crystal & space group & method & largest local spin magnetic moment μ_spin [Bohr magnetons] \\
\hline
Mn₂Na₂K₄O₇ & P2₁/c & r2SCAN & 2.600 \\